Calculated properties

Task: estimate the LDA result for InAl2NAs2 (P3m1) (-3% biaxial strain in the (0001) plane).
Answer: volume 18.8 Å³/atom

Task: estimate the PET-MAD-S 1.6 (machine-learned potential) result for Be3 Cd1 Se2 Te2 (#160).
Answer: c44 27.51 GPa, polycrystalline Poisson's ratio ν (Hill average) 0.259, longitudinal wave velocity of the polycrystalline aggregate 4.415 km/s, isotropic aggregate V_S 2.519 km/s and θ_D from elastic constants 294.5 K

Q: What does PBEsol+SOC give for Cr1 In1 Li2 O4 (#12)?
A: The hole effective mass m_h* harmonically averaged over directions is 3.163 mₑ, the maximum spin magnetic moment on a single atom is 2.716 μB and the maximum absolute site-resolved orbital moment m_orb is 0.029 μB.

Task: estimate the vdW-DF-cx result for Ge1 Nb2 Si1 Ti2 (#99).
Answer: volume 15.9 Å³/atom